DFT results

Q: What does r2SCAN meta-GGA give for NaSc2TaC2 in P63/mmc?
A: The magnetization M is 0.10 μB per atom.

Q: What does GGA-PBE give for ThZn4 in I4/mmm?
A: The magnetization M is 0.00 μB per atom.

Task: estimate the GGA-PBE result for Na2PdH4 in I4/mmm, No. 139.
Answer: magnetization M 0.00 μB per atom

Task: estimate the r2SCANh result for zincblende zinc selenide.
Answer: magnetization M 0.00 μB per atom

Q: What does r2SCAN meta-GGA give for Ni2PtAl3 in P-3m1, No. 164?
A: The magnetization M is 0.00 μB per atom.

Q: What does r2SCAN+rVV10 give for ThC2Cl2 in Pmmn, No. 59?
A: The magnetization M is 0.00 μB per atom.

Task: estimate the r2SCAN+rVV10 result for VReO6 in P21.
Answer: magnetization M 0.00 μB per atom

Q: What does r2SCAN meta-GGA give for Mg3Sb2 in P-4m2?
A: The magnetization M is 0.00 μB per atom.

Q: What does r2SCAN meta-GGA give for ThZrFe4 in F-43m, No. 216?
A: The magnetization M is 1.23 μB per atom.

Task: estimate the r2SCAN meta-GGA result for CaMnZnGe2 in I-4m2, No. 119.
Answer: magnetization M 0.75 μB per atom

Q: What does r2SCAN meta-GGA give for LuFe4Ge2 in Pnnm, No. 58?
A: The magnetization M is 1.37 μB per atom.

Q: What does HSE06 hybrid DFT give for SrCaS2 in P4/mmm, No. 123?
A: The magnetization M is 0.00 μB per atom.